DFT results

With PBEsol, we obtain for Al6PtCuRu4 [C2/m] a mean atomic volume of 13 Å^3/atom.

Calculations on ordered GdInSe2.5S0.5 [Cm] with r2SCAN+D3(BJ) yield a bulk modulus of 35 GPa.

Calculations on Li5NBr2 [Immm] (P = 4 GPa) with HISS yield a theoretical E_gap of 4.1 eV.

With r²SCAN, we obtain for Zn2Ge2Bi3As [C2] a density of states N(E) averaged over approximately EF ± 0.2 eV of 0.043 states/eV per atom.

Calculations on CrVO4-type InPO4 [Cmcm] with r2SCAN+D3(BJ) (remark: doubtful: it relaxed to a cell whose proportions differ from the given one's by over 8%) yield a static dielectric constant κ of 10.

Calculations on SnMnNa2Cl6 [R3] with LDA yield a magnetization M of 0.5 Bohr magnetons per atom.

Calculations on BaMg2O3 [Immm] (at 8 GPa) with PBEsol (remark: without LO-TO splitting) yield an ω_max(Γ) of 580 cm-1.

With HSE06, we obtain for TiIn [P4/mmm] (on the lattice of MnIn) a lowest zone-center optical phonon frequency (negative if imaginary) of 157.4 cm-1.